LiCdSb (F-43m) | r²SCAN+rVV10 | conduction-band effective mass 0.08 m_0
FrSn2Cl5 (I4/mcm) | r²SCAN+rVV10 | electron density-of-states effective mass 1.5 m_0 | conduction band effective density of states Nc at 300 K 4.5e+19 per cm³ | energy separation to the next conduction band 0.29 eV | hole mass 3.3 m_0 | density-of-states mass md* for holes 6.8 m_0 | 300 K effective density of valence-band states NV 4.5e+20 per cm³
Sr4Fe3IrO12 (P4/m) | r²SCAN+U | V/N 12.0 Å³/atom
Fe4S5 (P4/n) | r²SCAN+rVV10 | B0 25 GPa
Ca3Sc3Te8Y (R-3m) | DFT-HSE06 | computed energy gap including spin-orbit interaction 0.00 eV
AlFe2Ni3 (Cmmm) | DFT-r2SCAN | V/N 11.5 Å³/atom
CeF6Li2 (P-31m) | DFT-r2SCAN | V/N 11.9 Å³/atom
La2Co4GaAl (P-3m1) | DFT-r2SCAN | magnetic moment 0.76 μB per atom
Ta2Nb3W2 (C2/m) | DFT-r2SCAN | Drude plasma energy ħΩ_p 6.23 eV | root-mean-square Fermi velocity 5.09 ×10⁵ m/s | λ × ρ0 7.01 ×10⁻¹⁶ Ω m² | smallest intraband plasma frequency 5.97 eV | largest principal plasma frequency 6.61 eV | resistivity–mean free path product along the best axis 6.33 ×10⁻¹⁶ Ω m²
Ag2Au5Pt (Pbam) | DFT-r2SCAN | density of states at the Fermi energy 0.28 per eV per atom
Cl8NbSn2 (C2/m) | r²SCAN+rVV10 | electron effective mass me* at 19° to [10−1] 2.2 m_0 | electron effective mass me* at 19° to [101] 3.6 m_0 | me* along b 5.3 m_0
F3O3Rb3Te (R3) | DFT-r2SCAN | basal-plane hole effective mass 31 m_0
AlC2PTa4 (P-6m2) | DFT-r2SCAN | interband part of Im ε(ω) at a photon energy of 3 eV 18 | interband part of Im ε(ω) at a photon energy of 5 eV 11
CoGeNb4 (P4/mcc) | DFT-r2SCAN | shear modulus 107 GPa | modulus of elasticity 270 GPa | Poisson's ratio ν 0.27 | density ρ 8.53 g/cm3 | modulus of hydrostatic compression 194 GPa | Ranganathan–Ostoja-Starzewski anisotropy index 0.01
Tl2UBr2Cl4 (C2/m) | DFT-HSE06 | computed VBM–CBM gap 3.12 eV
Ag2Cl6InLi (R3) | DFT-r2SCAN | E above hull 13 meV atom⁻¹ | energy of cohesion 2.97 eV atom⁻¹ | density ρ 4.02 g/cm3
CaPbZn (P6_3mc) | DFT-r2SCAN | reflectance (λ = 450 nm) 67 % | reflectance (λ = 550 nm) 69 % | reflectance (λ = 633 nm) 61 % | reflectance (λ = 650 nm) 59 %
V6MoCr (Cmmm) | DFT-r2SCAN | average Bader volume per V atom 12.3 Å3 | average Bader volume per Mo atom 18.9 Å3 | average Bader volume per Cr atom 14.4 Å3
Mn2F7 (C2/c) | DFT-HSE06 | computed VBM–CBM gap 0.57 eV
LaPTe (Pnma) | r²SCAN+rVV10 | V/N 28.0 Å³/atom
AgCuF3 (P2_1/c) | DFT-r2SCAN | B0 72 GPa
As4Ni2Pd2TiZr2 (Pm) | DFT-r2SCAN | density of states at the Fermi energy 0.14 per eV per atom
AlScZn (P6_3/mmc) | DFT-r2SCAN | ratio of absorption cross-section to particle volume for a small sphere suspended in water at wavelengths of 400 to 700 nm 18 μm²/μm³ | ratio of absorption cross-section to particle volume for a small sphere suspended in water at wavelengths of 700 to 1350 nm 6.4 μm²/μm³
Y3CSe2 (Fddd) | DFT-r2SCAN | formation energy per atom -1.65 eV atom⁻¹
Rh2Si3Ti3 (Cmcm) | DFT-r2SCAN | L* (CIELAB colour) 78 | CIE a* -2 | CIELAB yellow-blue coordinate b* 4 | C* value in CIELAB color space 5
AlAu6Zn2 (C2/m) | DFT-r2SCAN | (ρλ)_max (worst transport axis) 15.7 ×10⁻¹⁶ Ω m²
Co5NiO12 (P-1) | r²SCAN+U+rVV10 | shear modulus 46.3 GPa | modulus of elasticity 117 GPa | Poisson's ratio ν 0.26 | density ρ 5.12 g/cm3 | modulus of hydrostatic compression 46.2 GPa | Ranganathan–Ostoja-Starzewski anisotropy index 11
RbLaHgSe3 (Cmcm) | r²SCAN+rVV10 | E above hull 0.0 meV atom⁻¹ | energy of cohesion 3.80 eV atom⁻¹ | density ρ 5.85 g/cm3 | formation energy with SOC -1.493 eV atom⁻¹
TiAu2Zn2 (Cmcm) | DFT-r2SCAN | formation energy per atom -0.30 eV atom⁻¹
AlCu2PtSc4 (R-3m) | DFT-r2SCAN | Drude plasma energy ħΩ_p 3.84 eV | root-mean-square Fermi velocity 3.74 ×10⁵ m/s | λ × ρ0 13.4 ×10⁻¹⁶ Ω m² | smallest intraband plasma frequency 3.20 eV | largest principal plasma frequency 4.13 eV | resistivity–mean free path product along the best axis 11.9 ×10⁻¹⁶ Ω m²
PdZnZr2 (P4/mmm) | DFT-r2SCAN | ε′(633 nm) -4.7 | dielectric loss factor ε″ at 633 nm wavelength 14
Al2RaS4 (Cccm) | r²SCAN+rVV10 | EFG tensor eigenvalue Vzz for Ra 19.9 ×10²¹ V/m² | electric field gradient asymmetry η at the radium nucleus 0.11 | EFG tensor eigenvalue Vzz for Al -1.11 ×10²¹ V/m² | electric field gradient asymmetry η at the aluminum nucleus 0.18 | Al NQCC (absolute value) 3.94 MHz | highest NQR transition frequency for Al 1.17 MHz